Be1 Ge2 N4 Zn1 (I4̄, tetragonal) | r2SCAN+rVV10 | volume 10.2 Å³ per atom
Ba3MgAu5 (Pmmn) | r2SCAN | volume 29.1 Å³ per atom
Al24SnGe4TcO48 (Cm) | r2SCAN | density 4.05 g/cm³ | energy above competing phases 33 meV/atom | cohesive energy 6.11 eV/atom
bismutohauchecornite (Bi₂Ni₉S₈), (201) slab | r2SCAN | adsorption energy of whole H2 in r2SCAN -0.07 eV